First-principles data

Within ωB97M-V//ωB97X-D3(BJ), the ligand redistribution SnCl$_4$(g) + SiH$_2$Cl$_2$(g) → SnHCl$_3$(g) + SiHCl$_3$(g) (remark: not checked against measurements) is found to have an enthalpic barrier at 298 K from infinitely separated reactants along the singlet reaction path of 131.4 kJ mol⁻¹. Within PW6B95-D3(BJ)//ωB97X-D3(BJ), the gas-phase ligand exchange SiH2I2 + SiH3N(CH3)2 → SiHI2N(CH3)2 + SiH4 (remark: not checked against measurements; part of the path wasn't followed, so the barrier may be higher) is found to have an enthalpic barrier at 298 K from infinitely separated reactants along the singlet reaction path of 62.5 kJ mol⁻¹. Within r2SCAN-D4//ωB97X-D3(BJ), the oxidative addition (OA) reaction between gaseous Ru(dmbd)(CO)$_2$ and SiH$_2$Cl$_2$ that produces gaseous Ru(SiH$_2$Cl)(dmbd)Cl(CO)$_2$ (dmbd: 2,3-dimethylbutadiene) (remark: the same calculation in ωB97M-V missed its lab check on activation energies; part of the path wasn't followed, so the barrier may be higher) is found to have an enthalpic barrier at 298 K from infinitely separated reactants along the singlet reaction path of -4.6 kJ mol⁻¹. Within ωB97M(2)//PBE0-D3(BJ), the gas-phase reaction PH2(OEt) → PH + EtOH (remark: not checked against measurements; the products need a change of spin) is found to have an enthalpy of activation, ΔH‡, at T = 298 K for one step of 266.8 kJ mol⁻¹. Within CCSD(T)//PBE0-D3(BJ), the gas-phase reaction Lu(OEt)3 → LuH(OEt)2 + MeCHO (remark: not checked against measurements; the saddle lies below the separated products) is found to have an enthalpy of activation, ΔH‡, at T = 298 K for one step of 131.9 kJ mol⁻¹. Within ωB97M(2)//PBE0-D3(BJ), the gas-phase reaction AlHMe2 + NH3 → AlMe2(NH2) + H2 (remark: not checked against measurements; the barrier from the reactants' complex may be much higher) is found to have an enthalpy of activation at 298 K (one step, relative to separated reactants) of 6.9 kJ mol⁻¹. Within CCSD(T)//ωB97X-D3(BJ), the ligand redistribution Si(CH$_3$)$_4$(g) + SiH$_2$Cl$_2$(g) → SiCl(CH$_3$)$_3$(g) + SiH$_2$ClCH$_3$(g) (remark: not checked against measurements) is found to have an enthalpic barrier at 298 K from infinitely separated reactants along the singlet reaction path of 236.2 kJ mol⁻¹. the gas-phase reaction Ag(OEt) → AgH + MeCHO was studied in ωB97M-V//PBE0-D3(BJ) (remark: not checked against measurements), where its enthalpy of activation, ΔH‡, at T = 298 K for one step equals 103.3 kJ mol⁻¹, its single-step barrier height in Gibbs free energy at 298 K and 1 bar equals 104 kJ mol⁻¹, its single-step barrier height in Gibbs free energy at 500 K and 1 bar equals 103 kJ mol⁻¹ and its single-step barrier height in Gibbs free energy at 700 K and 1 bar equals 103 kJ mol⁻¹.